compound, symmetry, functional, result
K2Pd2US4, C2/m, r²SCAN, volume per atom 23 Å³/atom
HfH2Se, R3m, r²SCAN, shear modulus G 76.1 GPa; elastic modulus 187 GPa; ν 0.23; density ρ 9.00 g/cc; modulus of hydrostatic compression 113 GPa; universal anisotropy factor AU 0.42
Sc3RuPt2, P-3m1, r²SCAN, electric field gradient Vzz at Ru 0.02 ×10²¹ V/m²
AgInPd3Sr, #187, r²SCAN, In 5p electron count per atom (filled states) 2.2; occupied In 5p band center relative to the Fermi level -3.08 eV
Mg4Pd2Y5, #55, r²SCAN, Y 4d partial density of states at the Fermi level per eV per Y atom 1.35; Pd 4d partial density of states at the Fermi level per eV per Pd atom 0.094
Pt7Sb2Y, #139, r²SCAN, reflectance at a wavelength of 450 nm 57 %; reflectance at a wavelength of 550 nm 60 %; reflectance at a wavelength of 633 nm 58 %; reflectance at a wavelength of 650 nm 57 %
Ho2CoIn8, P4/mmm, r²SCAN, intraband plasma frequency 4.20 eV; rms Fermi velocity ⟨v_F²⟩^(1/2) 6.29 ×10⁵ m/s; product of resistivity and mean free path 19.0 ×10⁻¹⁶ Ω m²; minimum plasma energy ħω_p 2.95 eV; largest principal plasma frequency 4.70 eV; resistivity–mean free path product along the best axis 15.6 ×10⁻¹⁶ Ω m²
Br6HfPb, #12, r2SCAN+rVV10, intralayer electron effective mass 1.0 m₀; electron DOS mass mde 4.5 m₀; Nc at 300 K 2.4e+20 cm⁻³; energy separation between the two lowest conduction bands 0.05 eV; effective mass (holes) 0.72 m₀; hole eff. mass (in-plane) 0.50 m₀
Nb4Zn5, I4/mmm, r²SCAN, NN Zn–Zn separation 2.72 Å; shortest Nb–Zn distance 2.74 Å
AsAuSn, #5, r2SCAN+rVV10, density of states at the Fermi energy including spin-orbit interaction 0.014 per eV per atom
Ag3Ga, Imm2, r²SCAN, "abs. cross section per particle volume (small sphere in water, 400–700 nm) 15 μm²/μm³; abs. cross section per particle volume (small sphere in water, 700–1350 nm) 2.7 μm²/μm³"
PdZn4, Cmmm, r²SCAN, "abs. cross section per particle volume (small sphere in water, 400–700 nm) 13 μm²/μm³; abs. cross section per particle volume (small sphere in water, 700–1350 nm) 3.4 μm²/μm³"
PdPt5, Cmmm, r²SCAN, hyperbolic spectral bandwidth Δ(ħω) 0.00 eV; interband ε2 averaged over 800–2500 nm 43
FrCmTe4, #125, r2SCAN+rVV10, effective mass of electrons 0.78 m₀
NiPtAl2, Fm-3m, r²SCAN, volume per atom 13 Å³/atom
Cl5GaPu, #15, r2SCAN+rVV10 shifted to the HSE06 gap, n∞ 2.35; electronic part of the relative permittivity (εel) 5.52; refractive index n (λ = 589 nm) 1.81; birefringence in the long-wavelength limit 0.995; birefringence at 589 nm 1.472; photon energy at which the direct absorption coefficient reaches 1 μm⁻¹ 1.07 eV